Calculated properties

Q: What does PBE give for β-Ge3N4 (started as P63)?
A: The energy difference ΔE with respect to the P63/m phase is 0.03 meV atom⁻¹.